| compound | symmetry | method | remark | average electron effective mass [mₑ] |
|---|---|---|---|---|
| RuNO2F6 | Cmmm | optPBE-vdW | doubtful | 5.75 |
| CsRbS2 | Imm2 | GAM | - | 0.62 |
| As4GeHgMgSi | I-4 | AM05 | - | 0.03 |
| Cl2IPZn3 | Pm | GLLB-SC | - | 0.28 |
| O5Sc2Sr2 | C2/m | r2SCAN+D3(BJ) | - | 0.91 |
| F6InKNaRb | F-43m | r²SCAN | - | 0.58 |
| As2BaSr2 | P-3m1 | mTASK | doubtful | 0.83 |
| HgBeZnTe3 | P3m1 | TASK | - | 0.14 |
| F4LiRh | Cmmm | HSE06+D3(BJ) | doubtful | 7.24 |
| Ba2Ga2O5 | Imma | HSE06 | - | 0.26 |
| lithium thioindate (LiInS2) | P-4m2 | GGA-PBEsol | - | 0.22 |
| Ga5InSe6 | Cm | rVV10 | - | 0.13 |
| ClPo | C2/m | r2SCAN+rVV10 | - | 0.23 |
| CaLi2Na2P2 | R-3m | GGA-PBEsol | - | 0.45 |
| Cd3Mg2Se6Zn | P-4m2 | optB88-vdW | - | 0.11 |
| Cd3Pb2S3Te2 | R3m | r²SCAN | doubtful: the gap is so narrow that the bands may be inverted | 0.31 |